YCo<sub>5</sub>(11-20) surface (P6/mmm) by r2SCAN -> γ<sub>surf</sub> 1.94 J m-2
CuIn<sub>5</sub>Te<sub>8</sub>(101) surface (P-4) by r²SCAN+rVV10 -> γ<sub>surf</sub> 0.48 J m-2